First-principles data

* AlN(0001) with 3/4 ML of F (1 ML = one per top-layer Al atom), surface Al atom (bonded to 3 N, and to C of the adsorbate; 1.6 Å below the adsorbate-free surface's top heavy atom) beside reacted ZnEt2 (split into C2H5Zn (on F) and C2H5 (on Al)), at a coverage of 1.00/nm²: r²SCAN+rVV10 (remark: the slab has an unscreened polarization field; other products may be lower) minimum Al–N bond length 1.93 Å, longest Al-N bond distance 1.94 Å, interatomic distance of the Al-C bond (substrate to adsorbate) 1.99 Å